At the DD-RSH-CAM level, a Ti_In center in zinc-blende indium monoantimonide shows a d_min(Ti–Sb), q = 0 of 2.75 Å, an off-centre displacement of the Ti atom at charge 0 of 0.13 Å, a d_min(Ti–Sb), q = -1 of 2.79 Å and an off-centre displacement of the Ti atom at charge -1 of 0.07 Å.